| compound | space group | case | theory | remark | calculated VBM–CBM gap [eV] |
|---|---|---|---|---|---|
| ordered Zr0.5Ti0.5S0.5Se1.5 | Pm, No. 6 | under uniaxial strain of +1.5% in the [001] direction, other dimensions fixed | HSE06 | - | 0.54 |
| ZrNb2Ti3Ge2Si | Amm2 | -2.4% biaxial strain in the (010) plane | rMS-RPBEl | - | 0.00 |
| VHgS2 | Pmc21, No. 26 | FM state | HSE06+D3(BJ) | - | 0.00 |
| ordered Zr0.5Ti0.5GeO4 | I-4, No. 82 | under biaxial strain of +2.4% in the (001) plane | DD-r2SCANH | - | 4.43 |
| CrFrS2 | R-3m, No. 166 | ferromagnetic alignment | PBEsol | - | 0.66 |
| CuNi2Se4 | C2/m | on the lattice of CuFe2Se4 | HSE06 | - | 0.00 |
| CrLiRb2I6 | P-3m1, No. 164 | under biaxial strain of -0.75% in the (0001) plane | HSE06 | - | 1.88 |
| ordered Zn0.5Cd0.5Se0.25Te0.75 | Amm2, No. 38 | - | r2SCANh | - | 1.46 |
| Mg2Ge5ZnO8 | P4mm, No. 99 | P = 2 GPa | MS2 | doubtful: the gap is so narrow that the bands may be crossed or inverted | 0.12 |
| C5FeO5 | C2/c, No. 15 | P = 1.5 GPa | LDA+U | - | 3.50 |
| SrWO4 | P2/c | +3% uniaxial strain along [001] | HSE06 | - | 4.65 |
| AuScPbSe3 | P21/m, No. 11 | - | PBE0 | - | 1.52 |
| Nb3WC2N2 | P3m1, No. 156 | - | HSE06 | - | 0.00 |
| NbVSr2O6 | C2/m, No. 12 | antiferromagnetic order between adjacent (010) planes | HSE06 | doubtful | 1.07 |
| WNbNaO6 | P-421m, No. 113 | under biaxial strain of +1% in the (001) plane | WC | - | 2.47 |
| SnSrBaO4 | Cmcm, No. 63 | - | evGW0@PBEsol | - | 4.77 |